Calculated properties

| formula | symmetry | system | method | remark | result |
|---|---|---|---|---|---|
| NbYS4 | I41/a | - | DFT-r2SCAN | doubtful | direction-averaged optical dielectric constant 8.457; direction-averaged n(0) 2.908 |
| PbHg3S4 | P-43m | - | DFT-PBEsol | - | direction-averaged optical dielectric constant 8.930; direction-averaged n(0) 2.988; Δn (n_e − n_o) 0.000 |
| Nb3AgO8 | C2/c | - | r2SCAN+D3(BJ)-ATM | - | direction-averaged optical dielectric constant 5.797; direction-averaged n(0) 2.408 |
| Zn5CaTe6 | P3m1 | - | EV93 | - | direction-averaged optical dielectric constant 7.131; direction-averaged n(0) 2.670 |
| La2YCu3O6 | C2/m | - | N12 | - | direction-averaged optical dielectric constant 4.604; direction-averaged n(0) 2.146 |
| CuKCs4O2Se | P4/mmm | - | r2SCAN+D4 | doubtful | direction-averaged optical dielectric constant 3.344; direction-averaged n(0) 1.829 |
| MgCN2 (magnesium carbodiimide) | R-3m | sheared by +1.5% between the [11-20] and [1-100] axes | DFT (LDA) | - | direction-averaged optical dielectric constant 3.363; direction-averaged n(0) 1.834 |
| LiLuO2 | P63/mmc | - | DFT-r2SCAN | - | direction-averaged optical dielectric constant 3.303; direction-averaged n(0) 1.817; Δn (n_e − n_o) -0.237 |
| InCdTlBr6 | P312 | - | DFT-PBEsol | - | direction-averaged optical dielectric constant 4.229; direction-averaged n(0) 2.057 |
| LaSrPSe | R3m | - | DFT (LDA) | doubtful | direction-averaged optical dielectric constant 8.780; direction-averaged n(0) 2.963 |
| MgZn3O2S2 | C2 | - | DFT-PBEsol | - | direction-averaged optical dielectric constant 5.328; direction-averaged n(0) 2.308 |
| AlSiAs | Cm | - | DFT-r2SCAN | - | direction-averaged optical dielectric constant 9.632; direction-averaged n(0) 3.103 |
| Bi2Mg4AsPO12 | Amm2 | - | DFT-r2SCAN | - | direction-averaged optical dielectric constant 3.375; direction-averaged n(0) 1.837 |
| Mo3WO12 | P4 | - | DFT-PBEsol | doubtful | direction-averaged optical dielectric constant 8.364; direction-averaged n(0) 2.892 |
| LiNbO3-type ZnGeO3 | R3c | +1.8% shear strain between [1-100] and [11-20] | r2SCAN+D3(BJ) | - | direction-averaged optical dielectric constant 4.294; direction-averaged n(0) 2.072 |
| RbK2Cu3As2 | R-3m | - | r2SCAN+D4 | - | direction-averaged optical dielectric constant 7.064; direction-averaged n(0) 2.658 |
| BiAl2LiO6 | R3 | - | r2SCAN+D3(BJ) | - | direction-averaged optical dielectric constant 4.310; direction-averaged n(0) 2.076 |
| Ba3CaTa2O9 (barium calcium tantalate) | P-3m1 | - | DFT-PBEsol | - | direction-averaged optical dielectric constant 4.624; direction-averaged n(0) 2.151; Δn (n_e − n_o) -0.035 |
| wolframite-type scandium orthotantalate | - | under uniaxial strain of -1% in the [010] direction | AK13 | - | direction-averaged optical dielectric constant 4.641; direction-averaged n(0) 2.154 |
| ordered Mg0.6Zn0.4Te | I-4m2 | - | DFT (LDA) | - | direction-averaged optical dielectric constant 6.940; direction-averaged n(0) 2.634; Δn (n_e − n_o) -0.045 |
| VTl3SeS3 | R3m | - | DFT-r2SCAN | - | direction-averaged optical dielectric constant 7.399; direction-averaged n(0) 2.720 |
| YAg5Ba2Se5S | Cm | - | DFT-PBEsol | doubtful | direction-averaged optical dielectric constant 8.683; direction-averaged n(0) 2.947 |
| Ti3Si4C7 | R3m | under biaxial strain of +2% in the (10-10) plane, other dimensions fixed | DFT-PBEsol | doubtful | direction-averaged optical dielectric constant 12.85; direction-averaged n(0) 3.584 |
| Ca2CdSeO6 | R3 | on the lattice of Ca2CdTeO6 | r2SCAN+D3(BJ) | - | direction-averaged optical dielectric constant 4.220; direction-averaged n(0) 2.054 |
| AlCd2LiSe4 | I-4 | - | r2SCAN+D4 | - | direction-averaged optical dielectric constant 5.421; direction-averaged n(0) 2.328; Δn (n_e − n_o) -0.035 |
| Cd2Mg2STe3 | Cm | biaxial ε_∥ = -2.4%, (001) plane | DFT-PBEsol | doubtful | direction-averaged optical dielectric constant 6.659; direction-averaged n(0) 2.580 |
| Zn2CdCaS4 | Amm2 | - | r2SCAN+D4 | - | direction-averaged optical dielectric constant 5.015; direction-averaged n(0) 2.239 |
| Ga2Li2SeSTe2 | P1 | - | DFT-PBEsol | - | direction-averaged optical dielectric constant 6.792; direction-averaged n(0) 2.606 |
| CuSr2LiO4 | P4/mmm | - | DFT-r2SCAN | doubtful | direction-averaged optical dielectric constant 4.553; direction-averaged n(0) 2.134 |
| TiHf3Ba4O12 | Amm2 | - | AK13 | - | direction-averaged optical dielectric constant 4.348; direction-averaged n(0) 2.085 |
| Zr2SnBaO6 | Imm2 | - | AM05 | - | direction-averaged optical dielectric constant 5.407; direction-averaged n(0) 2.325 |
| PbSnSrRb2Se4 | Cm | - | DFT-PBEsol | doubtful | direction-averaged optical dielectric constant 6.778; direction-averaged n(0) 2.603 |